diffusion of the Si self-interstitial along the coincidence interface of tetragonal MoSi2(110) with N-terminated TiN(111) (4:9 supercell match, relative rotation 0.1°, with the strain (0.9% and 0.6%) applied to TiN) was studied in r2SCAN (remark: this method missed its lab check; an idealized interface), where its segregation energy from the same defect in bulk MoSi2 (negative if bound) equals -5.25 eV.